First-principles data

HSE06-D3(BJ)//r2SCAN+rVV10 predicts that the reaction B-N-H* + AlCl3 → B-N-AlCl2* + HCl (next cycle's ligand exchange; following N-H* + BCl3 → N-BCl2* + HCl and then N-BCl2* + NH3 → N-BCl(NH2)* + HCl and then N-BCl(NH2)* + NH3 → N-B(NH2)2* + HCl; the grafted B is bonded to one NH of the surface) on β-Si₃N₄(0001) functionalized with 6.0 NH₂ and 6.0 NH per square nanometer (1.50 nm² supercell) has a calculated HOMO–LUMO gap of the thin slab before reaction (including surface states) of 4.17 eV, a slab HOMO energy vs. vacuum before reaction of -4.92 eV, an energy of the slab's lowest unoccupied state relative to the vacuum level before reaction of -0.75 eV, a calculated band gap Eg of the thin slab with surface states at the transition-state geometry of 4.78 eV, a calculated final-state band gap Eg of the thin slab (with surface states, without any gas-phase product) of 4.87 eV and a vacuum-aligned highest occupied eigenvalue of the slab in the final state without any gas-phase product of -6.24 eV.

HSE06-D3(BJ)//r2SCAN+rVV10 gives the etch step (*Si)(*SiH)2Si(OCH3) + HF(g) → (*Si)(*SiH)SiF(OCH3) + *SiH2 (HF breaking the Si-Si chain bond) on Si(110) with a monolayer of H (one on each outermost Si atom) (1.25 nm² surface cell) (remark: its k-points omit Γ, so the gap may be too wide) a calculated HOMO–LUMO gap of the thin slab before the step, including surface states of 2.52 eV, a slab HOMO energy vs. vacuum before the reaction step of -5.30 eV, a slab LUMO energy vs. vacuum before the reaction step of -2.78 eV, a calculated energy gap Eg of the thin slab with its surface states at the transition state of 2.48 eV and a calculated post-reaction thin-slab bandgap (products adsorbed, surface states included) of 2.49 eV.

HSE06-D3(BJ)//r2SCAN+rVV10 gives the etch step (*Ge)(*GeH)2GeH + H2(g) → (*GeH)2GeH2 + *GeH (H2 breaking the Ge-Ge back bond) on Ge(110), with one H on each top Ge atom (1.36 nm² cell) (remark: its k-points omit Γ, so the gap may be too wide) a calculated HOMO–LUMO gap of the thin slab before the step, including surface states of 2.47 eV, a slab HOMO energy vs. vacuum before the reaction step of -5.14 eV, a slab LUMO energy vs. vacuum before the reaction step of -2.68 eV, a calculated energy gap Eg of the thin slab with its surface states at the transition state of 1.79 eV and a calculated post-reaction thin-slab bandgap (products adsorbed, surface states included) of 2.49 eV.

HSE06-D3(BJ)//r2SCAN+rVV10 predicts that the reaction O-BH2* + NH3 → O-BH(NH2)* + H2 (co-reactant's ligand exchange; following O-H* + BH3 → O-BH2* + H2; the grafted B is bonded to one O of the surface) on α-cristobalite SiO₂(101) surface with 4.9 single silanol groups/nm² (1.63 nm² supercell) has a calculated HOMO–LUMO gap of the thin slab before reaction (including surface states) of 7.10 eV, a slab HOMO energy vs. vacuum before reaction of -8.51 eV, an energy of the slab's lowest unoccupied state relative to the vacuum level before reaction of -1.41 eV, a calculated band gap Eg of the thin slab with surface states at the transition-state geometry of 6.74 eV, a calculated final-state band gap Eg of the thin slab (with surface states, without any gas-phase product) of 7.19 eV and a vacuum-aligned highest occupied eigenvalue of the slab in the final state without any gas-phase product of -8.29 eV.

HSE06-D3(BJ)//r2SCAN+rVV10 predicts that the etch step *Al + *OH + HCl(g) → *Al-Cl + H2O(g) (HCl turning OH into H2O; once the site has reacted with 1 HCl) on Al₂O₃ (amorphous, clean surface) (at a site with one Al that starts bonded to O at 1.78, O at 1.79, O at 1.86, O at 1.89 and O at 1.90 Å, 1.11 nm² cell) (remark: one patch of a glass that a learned potential made) has a calculated HOMO–LUMO gap of the thin slab before the step, including surface states of 5.37 eV, a slab HOMO energy vs. vacuum before the reaction step of -8.25 eV, a slab LUMO energy vs. vacuum before the reaction step of -2.89 eV, a calculated energy gap Eg of the thin slab with its surface states at the transition state of 5.44 eV, a calculated electronic gap of the thin product slab (surface states included, no gas-phase products present) of 5.40 eV and a vacuum-aligned highest occupied level of the product slab, free of gaseous products of -8.49 eV.